Calculated properties

monoclinic HfO2, Li(i), μ_i = μ_i(pure element) for every species
functional: r2SCAN with HSE06 band edges
remark: a lower state may be missing; not checked against measurements
formation energy with Fermi level in mid gap: -0.93 eV
most stable charge with Fermi level in mid gap: 1 e

amorphous Si40O40N18C10H14 cell representing SiOCN with 11 at.% H, reaction Si-C + HF → Si-F + H-C of one molecule with one Si-C bond, at one 1.84 Å bond picked for a low transition state, with the attacked Si bonded to 2 O, 1 N and 1 C, and the leaving C to 4 Si at angles of 96°, 103° and 119° to the bond
functional: r2SCAN+rVV10
remark: the glass is a bond-switching model; other bonds change too; the highest of 2 saddles; the H passes by way of another atom; a higher saddle may lie on the way
zero-point correction to the transition-state energy (relative to the free gas and the empty glass): 0.07 eV

a-SiO2 with F at an areal density of 4.1 × 10¹⁴ cm⁻², etch step (*O)2SiF2 + HF(g) + NH3(g) → (*O)SiF3 + *OH + NH3(g) (HF breaking the Si-O back bond, with NH3 as the proton's relay), at the silicon atom that originally has 1.56 and 1.58 Å Si-F bonds and 1.60 and 1.61 Å Si-O bonds, losing the 1.61 Å bond, 1.45 nm² per cell
functional: r2SCAN+rVV10
remark: this method missed its lab check on barriers; a barrierless path may exist; a higher saddle may lie on the way; one patch of a glass that a learned potential made; one site of one small amorphous model; the saddle covers only a later part of the step; the surface is metastable, as it has a lower form
transition-state energy (relative to the separated reactants): -1.12 eV

bare Ru(0001) slab, reaction Ru(dmbd)(CO)3 → Ru(dmbd)(CO)3* (between the inhibitors; Ru(dmbd)(CO)3 = tricarbonyl(2,3-dimethylbutadiene)ruthenium) at a full inhibitor layer of ethanol (bound by EtOH → C2H5O* + ½ H2; 5.7 per nm²), less one molecule per cell,, lateral cell area 1.57 nm², under 10 Pa of gas
functional: transition-state theory on rev-vdW-DF2//r2SCAN+rVV10
remark: not checked against measurements; from a constrained structure, not a true saddle; other bonds change too; the inhibitors move aside, over an unknown barrier; the top may be a constrained point on the way into the layer; with estimated vibrations
log10 of the net rate per site in s⁻¹, ignoring competing reactions (150 °C): -20.3
log10 of the net rate per site in s⁻¹, ignoring competing reactions (250 °C): -16.9
log10 of the net rate per site in s⁻¹, ignoring competing reactions (350 °C): -14.5

2H-AlN, O(i), zero net charge
functional: PBEsol (partly with r2SCAN force constants) + T-matrix
remark: not checked against measurements
resonant phonon-scattering frequency: 4.7 THz

Mo on V(110) in pseudomorphic registry
functional: rev-vdW-DF2
remark: the same calculation in r2SCAN+rVV10 missed its lab check on wetting
energy per atom to add monolayer 1 from the unstrained bulk metal (negative if it wets): -0.05 eV
energy per atom to add monolayer 2 from the unstrained bulk metal: 0.28 eV
energy per atom to add monolayer 3 from the unstrained bulk metal: 0.18 eV
change in surface energy from the first monolayer, against the bulk metal: -0.12 J/m²
binding energy per atom of the first monolayer against free atoms (positive if bound): 6.81 eV
energy per atom to bury the first monolayer under the substrate's top layer: 0.08 eV

H2O* → OH* + H* on Mo(110) precovered with 8.0 O/nm², 1.12 nm² surface supercell
functional: RPBE//rev-vdW-DF2
remark: the barrier may be too high, as the path starts above the reactants' lowest state
activation barrier from the adsorbed reactant: 0.92 eV
reverse activation barrier from the separately adsorbed products: 1.52 eV
energy of the transition state less that on the clean surface, both relative to the gas: 0.39 eV

gaseous SiH4
functional: PBE0-D3(BJ)
dipole moment: 0.00 D
HOMO energy: -9.85 eV
calculated HOMO-LUMO gap: 9.75 eV
zero-point energy: 81.3 kJ/mol
standard entropy at 298 K: 205 J/(mol K)
harmonic wavenumber of the strongest infrared band: 904 cm-1

Ge-doped 3C-SiC (F-43m) with 6.25% of the Si sites substituted (3.0×10²¹ cm⁻³), periodic neutral impurities, r2SCAN lattice of the undoped host, spin-orbit coupling neglected
functional: HSE06 on r2SCAN geometries
remark: not checked against measurements
number of free carriers per dopant in the host's bands: 0.00
calculated band gap of the undoped host: 2.223 eV
calculated gap between the doped cell's filled and empty bands (at the sampled k-points): 2.247 eV

TaH* + H* → Ta* + H2* on TaSi2 (10-12), Si-terminated surface
functional: harmonic transition-state theory on RPBE//rev-vdW-DF2
log10 of the backward rate constant in s⁻¹ (300 °C, per site at unit coverages): 5.7

unsupported (011) nanosheet comprising 8 cationic layers of orthorhombic Pca21-ZrO2, polar axis ∥ c, 3 O removed and 3 NH put in instead at each surface of a 38 Å² cell
functional: r2SCAN+rVV10
remark: not checked against measurements; it may have no barrier to the lower form; only metastable
mean bond length in cation layer 1 (counted from the polarization's positive face): 2.158 Å
mean bond length in cation layer 2 (counted from the polarization's positive face): 2.176 Å
mean bond length in cation layer 3 (counted from the polarization's positive face): 2.173 Å
mean bond length in cation layer 4 (counted from the polarization's positive face): 2.132 Å
mean bond length in cation layer 5 (counted from the polarization's positive face): 2.134 Å
mean bond length in cation layer 6 (counted from the polarization's positive face): 2.140 Å

gaseous InClI, name: chloroiodoindium
functional: ωB97X-D3(BJ)
harmonic wavenumber (mode 1 of 3 in ascending order): 70 cm-1
harmonic wavenumber (mode 2 of 3 in ascending order): 206 cm-1
harmonic wavenumber (mode 3 of 3 in ascending order): 354 cm-1

β-phase Si3N4 (0001) surface functionalized with NH2 at 6.0 groups/nm² and NH at 6.0 groups/nm², etch step (*N)2(*NH)Si(OCH3) + H2O(g) → (*N)2Si(OCH3)(OH)···*NH2 (H2O adding across the Si-N back bond (to *NH)), 1.50 nm² supercell
functional: transition-state theory on HSE06-D3(BJ)//r2SCAN+rVV10
remark: r2SCAN+rVV10 missed its lab check on barriers
log10 of the rate of crossing the barrier in s⁻¹ (from the gas at 1 Torr, per free site, 25 °C): -23.6
log10 of the rate of crossing the barrier in s⁻¹ (from the gas at 1 Torr, per free site, 250 °C): -12.8
log10 of the rate of crossing the barrier in s⁻¹ (from the gas at 1 Torr, per free site, 600 °C): -7.0
log10 of the rate constant of crossing the barrier in s⁻¹ (from the adsorbed state, 25 °C): -20.6
log10 of the rate constant of crossing the barrier in s⁻¹ (from the adsorbed state, 250 °C): -6.9
log10 of the rate constant of crossing the barrier in s⁻¹ (from the adsorbed state, 600 °C): 0.4

Ta(CH3)3Cl2* → Ta(CH3)2Cl2* + CH3* on TaN(10-11) (ε phase, N-term.)
functional: optB88-vdW//rev-vdW-DF2
remark: the same calculation in rev-vdW-DF2 missed its lab check; it probably has a faster way to split; further bonds break past the saddle
activation barrier from the adsorbed reactant: 0.02 eV
energy of the transition state relative to the gas-phase reactant: -3.49 eV

the gas-phase ion-pair formation e⁻ + HfO(OH)2 → Hf(OH)2⁺ + O⁻ + e⁻
functional: PBE0-D3(BJ)//ωB97X-D3(BJ)
remark: not checked against measurements
thermochemical threshold energy at 0 K: 11.91 eV

gas-phase reaction TaMe → Ta + Me
functional: ωB97M(2)//PBE0-D3(BJ)
remark: spin-orbit coupling is treated only roughly
bond dissociation enthalpy at 298 K: 216.4 kJ/mol

adsorbate-free Si(100) with buckled Si-Si dimers in a p(2×2) arrangement, C atom (bonded to 3 H and B; one of 3 alike) of intact adsorbed BMe3, surface coverage 0.85 nm⁻²
functional: r2SCAN ΔSCF on r2SCAN+rVV10 geometries
remark: its lab check passed, but had no case like this; at best metastable, as a reacted form is lower
core-level C 1s binding energy (from the vacuum level of the adsorbate-free surface, calibrated to one measured line): 287.63 eV

amorphous InGaZnO4 of low density (5.24 g/cm³), O atom (neighbours Zn at 1.88 Å (which has 3 O), Zn at 1.89 Å (4 O), Zn at 2.08 Å (4 O), In at 2.17 Å (5 O)), defect-free, quenched sample 1
functional: r2SCAN ΔSCF
remark: not checked against measurements; a learned potential made the glass
core-level O 1s binding-energy shift (relative to its element's mean in the defect-free film): 0.39 eV

wurtzite AlN containing 8.33 at.% dysprosium relative to total cations, fully relaxed, single Al44Dy4N48 SQS
functional: LDA
remark: the same calculation in r2SCAN+rVV10 missed its lab check
electromechanical coupling kt²: 9.9 %

aqueous cleavage of the Si-O bond of Si(OPO(OH)2)(OSiH3)2-OSiH3 (a cluster model of SiO2) by H3PO4, extra explicit waters: 3, etchant: 1 M, mechanism: associative
functional: r2SCAN-D4/SMD//B3LYP-D4
remark: this method missed its lab check
Gibbs energy barrier at 25 °C (largest rise from the reactants or any minimum reached first): 49.8 kJ/mol
log10 of the Eyring rate per bond in s⁻¹ (25 °C, 1 mol/L of etchant): 4.1

the gas-phase dissociative ionization e⁻ + AlH2(NCO) → AlH2 + NCO⁺ + 2 e⁻
functional: PBE0-D3(BJ)//ωB97X-D3(BJ)
remark: not checked against measurements
thermochemical threshold energy at 0 K: 16.91 eV

wet chemical oxidation of the Si-Si bond of Si(OH)3-SiH3 (Si cluster model) with aqueous H2O2, 2 more waters included explicitly, 1 mol dm⁻³ etchant, oxidation proceeds stepwise
functional: DLPNO-CCSD(T)/CBS//B3LYP-D4 plus ωB97M-V/SMD solvation
remark: this method missed its lab check; in ωB97M-V/SMD it lies below a neighboring minimum, so is no barrier from that side
Gibbs energy of the first transition state relative to the separated reactants (Si-O forms and 2 H transfers, 25 °C): 87.3 kJ/mol
Gibbs energy of the second transition state relative to the separated reactants (H transfer, 25 °C): 84.7 kJ/mol

interstitial H near the interfaces of HfO2 over SiO2 on Si(110), 0.1 Å into the amorphous SiO2 from interface 3, the second interface of SiO2 with HfO2, bonded to 1 O at charge +1, bonded to 2 Hf at charge -1
functional: r2SCAN
remark: one site in one model; the same calculation in HSE06 missed its lab check
effective correlation energy U (charge 0): -2.50 eV

O at the coincidence-site interface joining Mo(110) to TiN(001), 1 solute per 0.84 nm², 12:10 surface unit cell match, twist angle 26.2°, TiN strain -1.9% and -4.1%
functional: r2SCAN
remark: not checked against measurements; an idealized interface, with no sites tried inside the TiN; the fracture surfaces are metastable
free-surface segregation energy from an interstitial site in bulk Mo (negative if bound) (solute on the Mo fracture surface): -4.43 eV

gaseous Ga(SiCl3)Cl2, name: dichloro(trichlorosilyl)gallium
functional: ωB97X-D3(BJ)
zero-point energy: 0.249 eV
lowest harmonic wavenumber: 11 cm-1
highest harmonic wavenumber: 616 cm-1

the gas-phase dissociative electron attachment e⁻ + ScBr3 → ScBr2 + Br⁻
functional: r2SCAN-D4//ωB97X-D3(BJ)
remark: not checked against measurements
thermochemical threshold energy at 0 K: 1.26 eV

the gas-phase reaction PdMe2(cod) → PdMe(cod) + Me, cod: 1,5-cyclooctadiene
functional: a collision-limit estimate on r2SCAN-D4//PBE0-D3(BJ)
remark: not checked against measurements
log10 of an upper bound on the high-pressure rate constant in s⁻¹ (200 °C): -5.9
log10 of an upper bound on the high-pressure rate constant in s⁻¹ (300 °C): -1.5
log10 of an upper bound on the high-pressure rate constant in s⁻¹ (400 °C): 1.5

W(110) at a terrace loading of 3.5 Br/nm², etch step *WBr + *Br → WBr2(g) (the W is an adatom, and takes Br from the terrace), surface unit cell of 1.13 nm²
functional: r2SCAN+rVV10
remark: not checked against measurements; a higher saddle may lie on the way
activation barrier: 0.50 eV
reverse barrier (from the adsorbed products): 0.57 eV

reactant complex of the gas-phase protolysis Al(N(CH3)2)3 + HCOOH → Al(N(CH3)2)2(HCOO) + HN(CH3)2, singlet spin state
functional: r2SCAN-D4//ωB97X-D3(BJ)
remark: not checked against measurements
enthalpy at 298 K relative to the separated reactants: -31.0 kJ/mol

clean TiN(100), Cl atom (in Cl4Mo; bonded to Mo, and to Ti of the surface; one of 4 alike) of the adsorbed product of the step MoCl5 → MoCl4* + Cl*, surface coverage 0.86 nm⁻²
functional: PBEsol ΔSCF on r2SCAN+rVV10 geometries
remark: not checked against measurements; the product may have lower forms
core-level Cl 2p3/2 binding-energy shift (relative to Cl bonded to H in gaseous HCl, after adding the adsorbate-free surface's work function): -5.58 eV

gaseous V(NEtMe), name: (ethylmethylamido)vanadium
functional: binary-encounter-Bethe (BEB) theory on Hartree-Fock orbitals with an ωB97M-V threshold
remark: not checked against measurements; Hartree-Fock's electronic state may differ from DFT's
peak total electron-impact ionization cross section: 14.7 Å²
electron energy at the peak of the ionization cross section: 71 eV

Zr5GaSn3 (P63/mcm), geometry optimized at the r²SCAN level
functional: r2SCAN + Boltzmann transport with a constant relaxation time
remark: this method missed its lab check on Hall coefficients for a constant mean free path; the mean Hall coefficient's sign depends on the scattering that is assumed; may not be converged; so anisotropic that a polycrystal's value can lie far from the mean
ordinary weak-field Hall coefficient at 295 K (negative if electron-like) (field along a): 0.069 ×10⁻¹⁰ m³/C
ordinary weak-field Hall coefficient at 295 K (negative if electron-like) (field along c): 4.01 ×10⁻¹⁰ m³/C
ordinary weak-field Hall coefficient at 295 K (negative if electron-like) (averaged over directions): 1.38 ×10⁻¹⁰ m³/C